compound & space group & method & ionization potential (IP) [eV] \\
\hline
GaNO$_2$Zn$_2$(11$\bar{2}$0) slab & P3m1 & r2SCAN meta-GGA & 5.7 \\